Compound & Space group & System & Method & Remark & max. power factor/τ (T = 300 K) [×10¹⁰ W/(m K² s)] & max. power factor/τ (T = 600 K) [×10¹⁰ W/(m K² s)] & max. power factor/τ (T = 900 K) [×10¹⁰ W/(m K² s)] \\
\hline
LiBa$_4$CuO$_4$(CO$_3$)$_2$ & I$\bar{4}$2m, No. 121 & holes in the valence band & r2SCAN with spin–orbit coupling & The undoped crystal's own electrons and holes change the coefficient by 10 μV/K or more up to 10¹⁸ per cm³ at 900 K, and the second set's often at heavier doping and lower temperature too. Those values hang on the gap, and on giving electrons and holes the same relaxation time. r2SCAN usually makes a gap too narrow. HSE06 gives these bands a gap of 2.69 eV & 7.5 & 13 & 18 \\
Ga$_3$VO$_7$ & R3m, No. 160 & electron transport & HSE06 with spin–orbit coupling & The electrons are so heavy that they may hop rather than move in bands, which the calculation assumes & 21 & 20 & 16 \\
PtSnSe & Pca2$_1$, No. 29 & holes in the valence band & r2SCAN with spin–orbit coupling & The undoped crystal's own electrons and holes change the coefficient by 10 μV/K or more up to 10¹⁹ per cm³ at 600 K and up to 10²⁰ at 900 K, and the second set's often at heavier doping and lower temperature too. Those values, of which some even have their sign reversed, hang on the gap, and on giving electrons and holes the same relaxation time. r2SCAN usually makes a gap too narrow. HSE06 gives these bands a gap of 0.67 eV & 26 & 58 & 77 \\
Ca$_2$NF & Fd$\bar{3}$m, No. 227 & electron transport & HSE06 with spin–orbit coupling & - & 2.7 & 7.4 & 18 \\